First-principles data

1. η′-Cu₆Sn₅, -3% biaxial strain in the (001) plane: r2SCAN longest center-to-vertex distance in the Cu coordination polyhedron 2.885 Å, out-of-plane strain normal to (001) 3.202 %
2. AlB5N6 in Amm2: GFN1-xTB (tight binding) (remark: doubtful: it relaxed to a cell whose proportions differ from the given one's by over 8%) theoretical energy gap 1.00 eV
3. ZrMoGeSi₃ in #38: LDA electronic DOS in a window of about ±0.2 eV centered on the Fermi energy 0.387 states/eV per atom
4. Sn3S4Se2 in P3m1: MACE-MPA-0+D3(BJ) (machine-learned potential) Hill shear modulus 21.14 GPa, isotropic Young's modulus in the Voigt–Reuss–Hill (VRH) scheme 52.82 GPa, C11 118.0 GPa, C12 40.08 GPa, C13 8.27 GPa, C33 34.84 GPa
5. GaAlSb2 in P-4m2: AM05 average volume per atom 29.3 Å³ per atom
6. HfZrO4 in P21, -3.6% biaxial strain in the (001) plane: PBE0@PBE theoretical minimum direct band gap 6.754 eV
7. Na4FeO3 in Cc, -1% uniaxial strain along [001]: PBEsol (remark: doubtful) m_h* (harmonic average over directions) 2.283 m_e
8. VMoSSeTe₂ in #156, at 1.5 GPa: LDA net magnetic moment μ 0.10 μ_B/atom